Simulation summary

Formula & Symmetry & System & Method & Remark & Result \\
\hline
Sr,Nb-codoped polar orthorhombic Hf0.5Zr0.5O2 (Pca2₁) with 6.25% Sr and 12.5% Nb on the cation sites & - & σ = 0, single SQS configuration, Hf13Zr13Nb4Sr2O64 & DFT (LDA) & not checked against measurements & lattice constant a 5.205 Å; cell parameter b 5.009 Å; lattice constant c 5.057 Å \\
amorphous In-Ga-Zn oxide (In:Ga:Zn = 4:1:1) & - & O atom (bonded to 1 In, 2 Ga and 1 Zn at 1.87 to 2.24 Å), defect-free, quenched sample 5 & HSE06 on r²SCAN geometries & such values missed their lab check; a learned potential made the glass & ¹⁷O quadrupole coupling constant (C_Q) 2.99 MHz \\
amorphous In-Ga-Zn oxide (In:Ga:Zn = 3:1:2) & - & O atom (bonded to 3 In and 1 Zn; 3.34 Å from the defect) at an O vacancy with one H 3.6 Å away (charge -1; as H on metal; the missing O was bonded to 3 In and 1 Ga; the metals nearest to the vacant site are Zn at 1.5 Å, Ga at 1.6 Å, In at 2.5 Å, Zn at 2.8 Å and Zn at 3.5 Å) & DFT (r2SCAN) & such values missed their lab check; a learned potential made the glass; it may ionize in a larger cell; metals trap two of the electrons, and in HSE06 such forms are almost never as stable as charge +1 & ¹⁷O quadrupole coupling constant (C_Q) -3.63 MHz; quadrupolar asymmetry parameter η_Q 0.24 \\
CuCl2(001) slab & - & reaction Cu(PEt3)2* + 2 Cl* → Cu vacancy + CuCl2(PEt3)2(g) at a top Cu atom (originally bonded to 4 Cl), periodic surface cell, 1.67 nm² in area & RPBE//r²SCAN+rVV10 & not checked against measurements; a lower magnetic state may exist; a state may be metastable; a structure isn't fully relaxed; another spin state is close in energy; includes a change of distant moments; its electronic state is in doubt & ΔE_des of the etch product -0.13 eV \\
chd adsorbed on Ru(0001) precovered with 1.3 dmpd per nm² & - & 1.59 nm² cell, chd: 1,3-cyclohexadiene, dmpd: 2,4-dimethylpentadienyl & r²SCAN+rVV10//rev-vdW-DF2 & the same calculation in rev-vdW-DF2 missed its lab check on clean surfaces; the clean surface's cell may differ in width & change in adsorption energy relative to the clean surface (positive = weaker binding) 0.42 eV \\
H-passivated Si(111) & - & reaction GeCl2(g) + H* → GeHCl2* (insertion in a surface bond) at a surface Si atom, slab model with a 1.15 nm² lateral cell & transition-state theory on ωB97M-V//r²SCAN+rVV10 & not checked against measurements & log10 r (r in s⁻¹ per free site), from the gas phase at 1 Torr and 400 °C -5.6; log10 r (r in s⁻¹ per free site), from the gas phase at 1 Torr and 600 °C -4.0; log10 r (r in s⁻¹ per free site), from the gas phase at 1 Torr and 800 °C -2.9; log10 r (r in s⁻¹ per free site), from the gas phase at 1 Torr and 1000 °C -2.1; log10 of the rate constant in s⁻¹ from the adsorbed state at 400 °C 3.1; log10 of the rate constant in s⁻¹ from the adsorbed state at 600 °C 5.1 \\
m-ZrO2 & - & Co replacing Zr, charge -1, spin 2, about C1 symmetry, nucleus: O with 1 Co at 1.95 Å and 2 Zr at 2.08 to 2.14 Å, 1.95 Å from the atom with the most spin & r²SCAN on HSE06 geometries & in a test radical the isotropic part was over 25% off the all-electron value & Fermi contact hyperfine coupling a_iso of ¹⁷O -19.4 MHz; anisotropic ¹⁷O hyperfine coupling constant b (A∥ = a + 2b) 3.97 MHz \\
second TS in the Zr-O bond-breaking reaction of the ZrO2 model cluster Zr(OH)3-OZr(OH)3 with HF2⁻(aq) & - & 6 further explicit waters, etchant at 1 mol/L, a path on which the metal first binds the new group; at this point: Zr-F forms & ωB97M-V/SMD//B3LYP-D4 & - & Wiberg index of the scissile Zr–O bond to the leaving group 0.52; central Zr atomic charge (IAO) 1.77 e; leaving-oxygen IAO charge -0.83 e; WBI of the forming Zr–F bond 0.12 \\
hydroxylated hexagonal La2O3(0001) with a surface OH concentration of 10.0 × 10¹⁴ cm⁻² & - & surface O atom (bonded to H and 2 La, and to Hf of the adsorbate; 0.2 Å above the adsorbate-free surface's top heavy atom) beside the adsorbed product of the step O-Hf(NEtMe)3* + H2O → O-Hf(NEtMe)2(OH)* + HNEtMe (earlier: Hf(NEtMe)4 binds at O-H and loses NEtMe as HNEtMe), surface coverage 0.83 nm⁻² & r²SCAN+rVV10 & one of several forms of this termination; the surface is metastable, as it has a lower form; the product may have lower forms & oxygen–hydrogen bond length 0.96 Å; d_min(O–La) 2.63 Å; maximum bond distance r_max(O–La) 2.68 Å; interatomic distance of the O-Hf bond (substrate to adsorbate) 2.13 Å \\
N_O-H complex near the a-Al2O3/a-InGaZnO4 interface & - & depth in a-InGaZnO4 = 6.6 Å, relative to interface 2 & DFT (r2SCAN) & one site in one model; includes a wider rearrangement of the stack; the passivant doesn't stay bonded at the defect; not checked against measurements & binding energy of H relative to interstitial H at 4.7 Å into the amorphous InGaZnO4, positive for bound, E_F at the a-InGaZnO4 CBM 0.11 eV \\
amorphous Ga-Zn-O with Ga:Zn = 1:5 & - & Zn atom (bonded to 4 O at 1.96 to 2.04 Å) (the higher in coupling of 2 such), melt-quench model no. 5, without defects & DFT (r2SCAN) & such values missed their lab check; a learned potential made the glass & ⁶⁷Zn C_Q 42.4 MHz; quadrupolar asymmetry parameter η_Q 0.08 \\
wurtzite AlN & P63mc & Ge on Al's site next to Si on Al's site, charge 0, atom: Ge with 3 N at 2.00 to 2.02 Å, part of the defect & HSE06 ΔSCF on r²SCAN geometries & such values missed their lab check & Ge 2p core-level shift with respect to Ge_Al in the +1 charge state -2.21 eV \\
cubic Y2O3 & Ia-3, no. 206 & pair made of F replacing O and Ge replacing Y, charge -1, spin 1/2, on the Y site with 6 O at a mean 2.28 Å, about C1 symmetry, nucleus: Ge with 2 O at 1.89 to 1.92 Å, part of the defect and with the most spin & hybrid DFT (HSE06) & the isotropic part lacks core polarization & a_iso(⁷³Ge) -57.5 MHz; b(⁷³Ge) (hyperfine tensor with A∥ = a + 2b) -28.8 MHz \\
tetragonal (P42/nmc) Hf0.75Zr0.25O2 with Mg on 6.25% of the cation sites and compensating vacancies on 3.12% of the O sites & - & stress-free, one quasi-random Hf23Zr7Mg2O62 cell & DFT (r2SCAN) & the same calculation in r2SCAN+rVV10 missed its lab check; the tetragonal cell is distorted, and is tetragonal only on average & relative energy with respect to the ferroelectric Pca2_1 phase 8.5 meV per formula unit \\
amorphous Al2O3 bearing 7.2 fluorine atoms per square nanometer & - & O atom (bonded to C, and to Al of the surface) of intact adsorbed CO2, surface coverage 0.90 nm⁻² & HSE06 ΔSCF on r²SCAN+rVV10 geometries & not checked against measurements; one small patch, and a learned potential made the glass; the surface is metastable, as it has a lower form & E_B(O 1s) − E_B(O 1s, O bonded to C in CO2 gas) 1.09 eV \\
S on O's site near the interface of amorphous HfO2 on monolayer MoS2 & - & 0.9 Å into the amorphous HfO2 from interface 2, at a site bonded to 3 Hf & HSE06+D3(BJ) & one site in one model; a metastable level; a nearby site is lower; a lower state of another sort isn't counted; includes a wider rearrangement of the stack; not converged with the cell's size; this method missed its lab check; includes rebonding & vertical transition level ε_v(+3 → +2) above the monolayer MoS2 valence band maximum 1.48 eV; lattice relaxation energy following the vertical +3 → +2 transition 1.34 eV; 1D configuration coordinate offset ΔQ, charge states +3/+2 24.3 amu^½ Å \\
3C-SiC & F-43m & P on Si's site next to a vacancy of Si, 3C polytype, charge 0, spin 3/2, about Cs symmetry, nucleus: Si with 4 C at 1.84 to 1.90 Å, 1.84 Å from the atom with the most spin & DD-PBE0 on HSE06 geometries & - & atomic spin population (Voronoi partitioning) 0.011 electrons \\
fluorinated m-ZrO2(-111), F areal density 18.0 × 10¹⁴ cm⁻² & - & reaction Zr* + 4 F* + Zn(C2H5)2(g) → Zr vacancy + ZrF3(C2H5)(g) + ZnF(C2H5)(g) at a top Zr atom (originally bonded to 6 F; already out on the surface, 6.4 Å from its lattice site), on a reconstructed surface, cell area 1.33 nm² & ωB97M-V//r²SCAN+rVV10 & r2SCAN+rVV10 missed its lab check on which materials etch; the surface has many rebuilt forms, and lower ones may exist; the surface is metastable, as it has a lower form & net reaction energy per atom removed 3.68 eV \\
amorphous In-Ga-O with In:Ga = 1:5 & - & O atom (bonded to 1 In and 2 Ga; 2.67 Å from the defect) at interstitial H (charge +1; as a hydroxyl; nearest metals Ga at 2.2 Å, Ga at 2.5 Å, In at 2.6 Å, Ga at 2.8 Å and Ga at 3.0 Å) & DFT (r2SCAN) & not checked against measurements; a learned potential made the glass; without the cell's charged background, about 0.2 eV higher per unit of positive charge; with the core hole its sign may differ & initial-state contribution to the O 1s binding energy shift from the average over O atoms in the defect-free film 0.06 eV; O 1s BE shift (initial state only, same atom, defective minus pristine) 0.09 eV \\
α-quartz SiO2 & P3221 & Tc on Si's site, charge +1, spin 1, about C2 symmetry, nucleus: Tc with 4 O at 1.80 Å, part of the defect and with the most spin & PBEsol on HSE06 geometries & - & atomic spin population (Voronoi partitioning) 1.286 electrons \\
scission of the silicon–oxygen bond of Si(OH)3-OC(O)CH3, a cluster model of deposited SiO2, by H3PO4 in water & - & associative attack at 1 molar etchant, with 3 more water molecules included explicitly & r²SCAN-D4/SMD//B3LYP-D4 & this method missed its lab check; in ωB97M-V/SMD it lies below a neighboring minimum, so is no barrier from that side & ΔG‡ of TS2 (Si–O scission with 2 H transfers, 25 °C) measured from the separated reactants 9.1 kJ/mol \\
the reaction Si3H8* → SiH3SiH2* + SiH3* on Si-terminated IrSi(011) (axes b < a < c) precovered with 4.4 PF3 per nm² & - & 1.57 nm² cell & harmonic transition-state theory on optB88-vdW//rev-vdW-DF2 & the same calculation in rev-vdW-DF2 missed its lab check on clean surfaces' barriers; further bonds break past the saddle & 200 °C forward rate constant, log10(k/s⁻¹) -10.3; 300 °C forward rate constant, log10(k/s⁻¹) -6.7; 400 °C forward rate constant, log10(k/s⁻¹) -4.3; log₁₀ of the reaction probability per gas-surface collision at 300 °C, without blocking by the layer -18.8 \\
bond scission of adsorbed Al(C2H5)2Cl that gives Al(C2H5)Cl* and C2H5* on the Al-terminated (10-11) surface of Ni2Al3 & - & - & harmonic transition-state theory on optB88-vdW//rev-vdW-DF2 & the same calculation in rev-vdW-DF2 missed its lab check on barriers & 200 °C forward rate constant, log10(k/s⁻¹) 9.1; 300 °C forward rate constant, log10(k/s⁻¹) 9.6; 400 °C forward rate constant, log10(k/s⁻¹) 9.9; log10 of the reverse rate coefficient in s⁻¹ per surface site at 300 °C, for unit coverages of the reacting species 7.2; log10 of the reaction probability per gas-surface collision at 300 °C 0.0 \\
fivefold site on the (01-12) surface of GaF3 & - & ligand transfer F* + SiCl4 → Cl* + SiFCl3, which hands Cl to a top Ga atom (originally bonded to 5 F; already with 1 Cl in place of as many F), periodic surface cell, 2.01 nm² in area & r²SCAN+rVV10 & not checked against measurements; other bonds change too; the ligand ends on another atom & energy of reaction between the separated reactants and the separated products -0.91 eV; energy change on desorption of the gaseous product 0.36 eV \\